First-principles data

Compound & Space group & Case & Functional & Result \\
\hline
Ta8CoNi3 & P422 & - & DFT-PBEsol & calculated band gap 0.00 eV \\
rhombohedral PbCdSeTe & R3m & (11-20) face, 4.4 Å film & HSE06@PBE & calculated smallest direct gap 2.831 eV \\
orthorhombic ordered In0.25Ga0.75As & Amm2 & point defect Sn(In), 1 in 4 & DFT-r2SCAN & lattice constant a 4.097 Å; lattice constant b 8.227 Å; lattice constant c 11.60 Å; mean distance from the doped site to its 4 nearest neighbours 2.612 Å; change in volume per atom 1.098 % \\
monoclinic cobalt monoaluminide & C2/m & (001) face, 15.5 Å film & DFT-PBEsol & mean distance to the nearest neighbour 2.445 Å; distance between the film's outermost nuclei 14.06 Å; shortest distance between two atoms 2.440 Å \\